Simulation summary

| Formula | Case | Method | Remark | Surface deformation energy [eV] | Molecular deformation energy on adsorption [eV] | Interaction energy of adsorbate and substrate frozen in their adsorbed geometries [eV] | non-local dispersion part of the adsorption energy [eV] |
|---|---|---|---|---|---|---|---|
| SiH(NMe2)3 adsorbed on hydroxylated wurtzite ZnO(0001), with 5.6 bridging OH per nm² | adsorbed as the whole molecule, 0.92 per square nanometre | r2SCAN+rVV10 | the slab has an unscreened polarization field; a bond of the surface opens | 1.97 | 2.94 | -6.67 | -0.83 |